DFT results

We ran r²SCAN on amorphous aluminum silicon barium oxide (Si/(Al+Si+Ba) = 0.35, Ba/(Al+Si+Ba) = 0.18) (remark: a learned potential made the glass) and found that its static relative permittivity ε_r is 8.17.
We ran r2SCAN with HSE06's shift on amorphous silicon phosphorus zirconium oxide (P/(Si+P+Zr) = 0.15, Zr/(Si+P+Zr) = 0.14) (remark: a learned potential made the glass) and found that its calculated optical band gap (Tauc) is 6.02 eV and its n(633 nm) is 1.561.
We ran r2SCAN+rVV10 on amorphous Ga68In32 oxide (remark: a learned potential made the glass) and found that its mass density is 5.838 g/cm³, its modulus of elasticity is 114 GPa, its average cation coordination number is 4.88, its bond length averaged over all bonds is 1.988 Å and its per-atom formation energy is -1.93 eV atom⁻¹.
We ran r2SCAN with HSE06's shift on amorphous Si0.719B0.123N0.158:H (43 at.% H, mass density 1.956 g cm⁻³) (remark: a learned potential made the glass; this method failed a lab check: refractive index) and found that its n(633 nm) is 2.936.